Simulation summary

crystal; symmetry; method; remark; alloy formation enthalpy from the Pm parent compounds BaHBr₂ and SrHBr₂ [meV/atom]
monoclinic BaSrH₂Br₄; Pm, no. 6; DFT-LDA; doubtful: it includes the strain energy of another functional's geometry; -1.093